Computed values

We ran DFT (r2SCAN) on Sc5Si6 (Cmmm) and found that its optical dielectric constant (real part, 633 nm) is 3.2 and its dielectric loss factor ε″ at 633 nm wavelength is 21.
When Hf3Zr4TiN8 (R-3m) is calculated with DFT (r2SCAN), the optical dielectric constant (real part, 633 nm) is -14 and the dielectric loss factor ε″ at 633 nm wavelength is 3.3.
When V7Ru (Im-3m) is calculated with DFT (r2SCAN), the optical dielectric constant (real part, 633 nm) is 1.6 and the dielectric loss factor ε″ at 633 nm wavelength is 30.
When BaLaZn4 (P6/mmm) is calculated with DFT (r2SCAN), the optical dielectric constant (real part, 633 nm) is -7.0 and the dielectric loss factor ε″ at 633 nm wavelength is 17.
When Co5Zn3 (Cmmm) is calculated with DFT (r2SCAN), the optical dielectric constant (real part, 633 nm) is -9.8 and the dielectric loss factor ε″ at 633 nm wavelength is 19.
When SrMg2Cd4 (I4/mmm) is calculated with DFT (r2SCAN), the optical dielectric constant (real part, 633 nm) is -20 and the dielectric loss factor ε″ at 633 nm wavelength is 26.
When tetragonal tantalum (P-421m) is calculated with DFT (r2SCAN), the optical dielectric constant (real part, 633 nm) is -1.5 and the dielectric loss factor ε″ at 633 nm wavelength is 30.
When Fe2MnSn (I4mm) is calculated with DFT (r2SCAN), the optical dielectric constant (real part, 633 nm) is 1.1 and the dielectric loss factor ε″ at 633 nm wavelength is 25.